DFT results

When a Ge atom (in GeH2; bonded to 2 H, and to 2 O of the surface) of the adsorbed product of the step O-H* + O-GeH3* → (O)2GeH2* + H2 (earlier: Ge2H6 binds at O-H and loses GeH3 as GeH4; GeH3 = germyl) on amorphous SiO2 with 4.1 OH per nm² (coverage 0.69 per nm²) is calculated with r²SCAN ΔSCF on r²SCAN+rVV10 geometries (remark: not checked against measurements; one small patch, and a learned potential made the glass; the surface is metastable, as it has a lower form; a 3p hole stands in for the 3d one; the product may have lower forms), the core-level Ge 3d5/2 binding-energy shift (relative to Ge bonded to 3 H and Ge in gaseous Ge2H6) is 1.46 eV, the initial-state part of the Ge 3d5/2 shift (relative to Ge bonded to 3 H and Ge in gaseous Ge2H6) is 1.75 eV and the final-state (screening) part of the Ge 3d5/2 shift (relative to Ge bonded to 3 H and Ge in gaseous Ge2H6) is -0.29 eV. When a Ge atom (in GeH3; bonded to 3 H, and to O of the surface) of reacted GeH4 (split into GeH3 (on O) and H (on Ga)) on bare β-Ga2O3(010) (coverage 0.73 per nm²) is calculated with PBEsol ΔSCF on r²SCAN+rVV10 geometries (remark: not checked against measurements; the surface is metastable, as it has a lower form; a 3p hole stands in for the 3d one; other products may be lower), the core-level Ge 3d5/2 binding-energy shift (relative to Ge bonded to 4 H in gaseous GeH4) is 0.03 eV. We ran RPBE ΔSCF on r²SCAN+rVV10 geometries on a Ge atom (in GeH3; bonded to 3 H, and to Pt of the surface) of the adsorbed product of the step GeH4 → GeH3* + H* on clean Pt(111) (surface concentration Γ = 0.94 nm⁻²) (remark: not checked against measurements; the program warned about the relaxation's electronic state; a 3p hole stands in for the 3d one; the product may have lower forms) and found that its core-level Ge 3d5/2 binding-energy shift (relative to Ge bonded to 4 H in gaseous GeH4, after adding the adsorbate-free surface's work function) is -2.38 eV.